Ni-Fe compound Ni3Fe (I4/mmm, no. 139), (100) surface, 5.2 Å thick layer; PBEsol; electronic density of states near the Fermi level (within about 0.2 eV): 1.183 states/eV per atom; degree of spin polarisation around EF: -70.47 %; maximum local spin moment: 3.019 μ_B